r²SCAN+rVV10 run on amorphous SiO2 with 4.1 × 10¹⁴ OH groups/cm², reaction O-SiMe2Cl* + H2O → O-SiMe2(OH)* + HCl (co-reactant's ligand exchange; following O-H* + SiMe2Cl2 → O-SiMe2Cl* + HCl; the grafted Si is bonded to one O of the surface), computational cell spanning 1.45 nm^2 (remark: one patch of a glass that a learned potential made) finished: Si–O interatomic distance for the new bond in the product structure = 1.66 angstrom, H–O interatomic distance for the new bond in the product structure = 0.98 angstrom
r²SCAN+rVV10 run on hydroxylated α-Al2O3(0001), with 15.3 bridging OH per nm², reaction O-H* + SiMe2(OMe)2 → O-SiMe2(OMe)* + MeOH (first ligand exchange), computational cell spanning 1.37 nm^2 finished: Si–O interatomic distance for the new bond in the product structure = 1.62 angstrom
r²SCAN+rVV10 run on amorphous Si2N2O with 1.7 NH2, 3.4 OH and 3.4 NH per nm², etch step (*N)(*O)2Si(OH) + H2O(g) → (*O)2Si(OH)2 + *NH (H2O breaking the Si-N back bond, with a neighbouring group of the surface as the proton's relay), at the Si that starts bonded to O at 1.62, O at 1.63, O at 1.63 and N at 1.71 Å, whose 1.71 Å bond breaks, 1.18 nm² cell (remark: its edge-sharing tetrahedra may be unusually reactive; one patch of a glass that a learned potential made; one site of one small amorphous model; the surface is metastable, as it has a lower form) finished: interatomic distance between the newly bonded Si and O atoms in the product = 1.63 angstrom, interatomic distance between the newly bonded O and H atoms in the product = 0.97 angstrom, interatomic distance between the newly bonded N and H atoms in the product = 1.00 angstrom
r²SCAN+rVV10 run on Si(111) with one H bonded to every outermost Si atom, etch step (*Si)3Si(OH) + OH(g) → Si-O-Si, with the radical bridging the two atoms whose bond has parted (OH• breaking the Si-Si back bond), in-plane supercell area: 1.15 nm2 (remark: its electronic state is in doubt) finished: new silicon–oxygen bond length in the product = 1.75 angstrom